DFT results

When the band of the symmetric Ru-C stretch of CH bonded to two C and Ru (mixed with the Ru-O stretch of OH bonded to Ru and Si; one mode per cell) at the reacting site before the step O-H* + O-Ru(C5H5)* → (O)2Ru* + CpH (earlier: RuCp2 binds at O-H and loses Cp as CpH) on a-SiO2 (4.1 OH/nm²) (1.5 nm² cell) is calculated with r2SCAN+rVV10 (remark: one small patch, and a learned potential made the glass; less sure, as it couples to atoms that were held), the participation of the named motion in the band is 43 %.

When the band of the rock of CH3 bonded to Si (mixed with the antisymmetric Si-C stretch of CH3 bonded to Si; motion of the slab's own bonds; the 3rd highest in wavenumber of 3 such; 2 modes per cell) at the reacting site after the step N-H* + SiMe3(NMe2) → N-SiMe3* + HNMe2 on NH2/NH-terminated β-Si3N4(10-10) (4.5 NH2 nm⁻², 4.5 NH nm⁻²) (1.3 nm² cell) is calculated with r2SCAN+rVV10 (remark: the product may have lower forms; less sure, as it couples to atoms that were held), the participation of the named motion in the band is 46 %.